According to DFT (PBE), CsTlHfF₆ (P3m1) has a hole effective mass (harmonic mean over directions) of 2.640 m_e. According to DFT (LDA), CsKNiF₆ (F-43m) has a hole effective mass (harmonic mean over directions) of 2.701 m_e. At the DFT (LDA) level, Pb₂TiSnO₆ (Pmm2) (+0.75% equibiaxial strain in (001)) shows a hole effective mass (harmonic mean over directions) of 0.549 m_e, a strain energy E_s of 0.935 meV per atom and an average in-plane stress (tensile positive) of 1.603 GPa. At the DFT (PBE) level, ordered Hf₀.₇₅Ti₀.₂₅O₂ (Amm2) (remark: doubtful) shows a hole effective mass (harmonic mean over directions) of 1.576 m_e. According to DFT (PBE), GeSi3O8 (C2/m) (+2% biaxial strain in the (100) plane, other dimensions held) has a hole effective mass (harmonic mean over directions) of 1.303 m_e. According to WC, CsCu₂F₃ (Cmcm) (remark: doubtful) has a hole effective mass (harmonic mean over directions) of 3.511 m_e. At the PBE+D3 level, In₅AlP₆ (Cm) (under uniaxial strain of -3% in the [001] direction, other dimensions fixed) shows a hole effective mass (harmonic mean over directions) of 0.195 m_e. According to BLYP+D3, Na2CuP (Cmcm) (-1.2% uniaxial strain along [100]) has a hole effective mass (harmonic mean over directions) of 0.599 m_e. According to GLLB-SC, cubic perovskite RbPbCl₃ (1 GPa) has a hole effective mass (harmonic mean over directions) of 0.205 m_e. At the DFT (PBE) level, a sheet of HfZrSeS₃O₂ (biaxial strain ε_∥ = +1%) shows a hole effective mass (harmonic mean over directions) of 0.410 m_e, a strain energy E_s of 1.591 meV per atom and an average in-plane stress (tensile positive) of 1.226 N/m. According to DFT (LDA), IF₃ (Cmc2₁) has a hole effective mass (harmonic mean over directions) of 1.393 m_e. At the rev-vdW-DF2 level, ZrBr4 (P2/c) (-1.5% biaxial strain in the (001) plane) (remark: doubtful) shows a hole effective mass (harmonic mean over directions) of 1.129 m_e.